DFT results

According to r2SCAN+rVV10, Cs2 S4 Ti1 (#15) has a ρ of 3.69 g cm⁻³ and a cohesive energy of 4.11 eV per atom.

According to r2SCAN+rVV10, Ga1 O6 Os1 Sr2 (#166) has a ρ of 7.39 g cm⁻³, a signed distance to the hull of all other phases (positive above) of 17 meV/atom and a cohesive energy of 5.61 eV per atom.

At the DFT (r2SCAN) level, Mo5Ge3 (I4/mcm) shows a ρ of 9.64 g cm⁻³, a signed distance to the hull of all other phases (positive above) of 47 meV/atom, a cohesive energy of 5.08 eV per atom and a density of states at the Fermi level of 0.53 per eV per atom.

According to DFT (PBEsol), O4 Pd1 Rh1 (#47) has a ρ of 7.26 g cm⁻³ and a density of states at the Fermi level of 0.77 per eV per atom.

At the DFT (r2SCAN) level, Al1 F8 Rh1 (#12) shows a ρ of 3.86 g cm⁻³, a signed distance to the hull of all other phases (positive above) of 129 meV/atom and a cohesive energy of 3.94 eV per atom.

At the DFT (r2SCAN) level, silver chromium diselenide (#160) shows a ρ of 6.23 g cm⁻³, a signed distance to the hull of all other phases (positive above) of -9 meV/atom and a cohesive energy of 3.43 eV per atom.

According to DFT (r2SCAN), Ge1 H1 P1 (#198) has a ρ of 3.44 g cm⁻³, a signed distance to the hull of all other phases (positive above) of 97 meV/atom and a cohesive energy of 3.13 eV per atom.

At the DFT (r2SCAN) level, B2 TiFe shows a ρ of 6.79 g cm⁻³, a signed distance to the hull of all other phases (positive above) of -65 meV/atom, a cohesive energy of 4.90 eV per atom and a density of states at the Fermi level of 0.19 per eV per atom. Experiment gives TiFe (Pm-3m) a density of 6.5 g/cm³ (298 K, as-cast).

At the DFT (r2SCAN) level, As2 Ba1 Hg1 Mg1 (#119) shows a ρ of 6.53 g cm⁻³, a signed distance to the hull of all other phases (positive above) of 45 meV/atom and a cohesive energy of 2.82 eV per atom.

At the DFT (r2SCAN) level, Bi2 O9 Pm4 (#12) shows a ρ of 8.27 g cm⁻³ and a signed distance to the hull of all other phases (positive above) of 11 meV/atom.

According to DFT (r2SCAN), Cd1 Mg3 S4 (#215) has a ρ of 2.79 g cm⁻³, a signed distance to the hull of all other phases (positive above) of 24 meV/atom and a cohesive energy of 3.69 eV per atom.

At the DFT (r2SCAN) level, Ga1 H6 K2 Na1 (#225) shows a ρ of 2.24 g cm⁻³, a signed distance to the hull of all other phases (positive above) of 50 meV/atom and a cohesive energy of 2.18 eV per atom.

At the DFT (PBE) level, Cu1 Gd2 Rb1 Se4 (#63) shows a ρ of 5.90 g cm⁻³, a signed distance to the hull of all other phases (positive above) of -28 meV/atom and a cohesive energy of 4.30 eV per atom.

At the DFT (PBE) level, Ge1 Mg1 Mn1 (#129) shows a ρ of 5.15 g cm⁻³, a signed distance to the hull of all other phases (positive above) of -1 meV/atom, a cohesive energy of 3.23 eV per atom and a density of states at the Fermi level of 0.37 per eV per atom.

According to DFT (r2SCAN), Al10 Co2 Ir7 (#166) has a ρ of 11.27 g cm⁻³, a signed distance to the hull of all other phases (positive above) of 57 meV/atom, a cohesive energy of 5.88 eV per atom and a density of states at the Fermi level of 0.28 per eV per atom.

According to r2SCAN+rVV10, Ag1 Br6 Rb2 Rh1 (#164) has a ρ of 4.67 g cm⁻³, a signed distance to the hull of all other phases (positive above) of 19 meV/atom and a cohesive energy of 3.07 eV per atom.

According to r2SCAN+rVV10, La1 Mg3 Sb3 (#160) has a ρ of 4.46 g cm⁻³, a signed distance to the hull of all other phases (positive above) of 14 meV/atom and a cohesive energy of 3.35 eV per atom.

At the DFT (r2SCAN) level, As1 Ce1 Rh1 (#216) shows a ρ of 8.19 g cm⁻³, a signed distance to the hull of all other phases (positive above) of 170 meV/atom and a cohesive energy of 5.18 eV per atom.

According to DFT (r2SCAN), B4 Co1 La1 Os3 (#3) has a ρ of 12.10 g cm⁻³, a signed distance to the hull of all other phases (positive above) of -10 meV/atom, a cohesive energy of 6.86 eV per atom and a density of states at the Fermi level of 0.12 per eV per atom.

According to r2SCAN+U, W3Mo2F15 (R-3m) has a ρ of 4.87 g cm⁻³ and a signed distance to the hull of all other phases (positive above) of 29 meV/atom.

At the r2SCAN+rVV10 level, Rb2AsS3 (C2/m) shows a ρ of 2.83 g cm⁻³, a signed distance to the hull of all other phases (positive above) of 48 meV/atom and a cohesive energy of 3.25 eV per atom.

At the DFT (r2SCAN) level, magnesium carbodiimide (#194) shows a ρ of 2.46 g cm⁻³ and a cohesive energy of 5.48 eV per atom.

According to DFT (r2SCAN), AgMn2FeTe4 (P-4m2) has a ρ of 5.35 g cm⁻³, a cohesive energy of 3.15 eV per atom and a density of states at the Fermi level of 0.388 per eV per atom.

At the DFT (r2SCAN) level, Br1 Hg2 I3 (#160) shows a ρ of 4.35 g cm⁻³, a signed distance to the hull of all other phases (positive above) of 30 meV/atom and a cohesive energy of 1.39 eV per atom.

At the DFT (r2SCAN) level, Na1 O6 Rb1 Ta2 (#160) shows a ρ of 7.37 g cm⁻³ and a cohesive energy of 6.32 eV per atom.

At the DFT (r2SCAN) level, Ho1 Nb1 O6 Sr2 (#87) shows a ρ of 6.26 g cm⁻³ and a signed distance to the hull of all other phases (positive above) of 15 meV/atom.

According to DFT (r2SCAN), Ir3 Zr5 (#193) has a ρ of 11.10 g cm⁻³, a signed distance to the hull of all other phases (positive above) of 10 meV/atom, a cohesive energy of 7.04 eV per atom and a density of states at the Fermi level of 0.83 per eV per atom.

At the DFT (r2SCAN) level, Lu2 O10 U3 (#2) shows a ρ of 10.69 g cm⁻³ and a cohesive energy of 7.31 eV per atom.

According to DFT (r2SCAN), SrHgO2 (Pnnm) has a ρ of 7.48 g cm⁻³ and a cohesive energy of 3.76 eV per atom.

According to DFT (r2SCAN), Ir2 Ni1 Ta1 (#123) has a ρ of 18.44 g cm⁻³, a cohesive energy of 7.30 eV per atom and a density of states at the Fermi level of 0.34 per eV per atom.

At the DFT (PBE) level, YPt3Be2 (P6/mmm) shows a ρ of 12.66 g cm⁻³, a signed distance to the hull of all other phases (positive above) of -73 meV/atom, a cohesive energy of 5.69 eV per atom and a density of states at the Fermi level of 0.25 per eV per atom.

According to DFT (r2SCAN), Ba1 Cr2 H6 (#65) has a ρ of 3.88 g cm⁻³ and a cohesive energy of 2.84 eV per atom.